beta-sodium azide | GW (G₀W₀@HSE06) | calculated band gap: 7.8 eV
MoNiGa (I4mm) | r2SCAN (remark: without LO-TO splitting) | highest phonon wavenumber at q = 0 (without LO–TO splitting): 243 cm-1
Cd₃SSeTe (P3m1) | Stillinger-Weber (force field) (remark: without LO-TO splitting) | highest phonon wavenumber at q = 0 (without LO–TO splitting): 350 cm-1
NbCaB₄ (P6/mmm) | PBEsol+DMFT | calculated band gap: 0.0 eV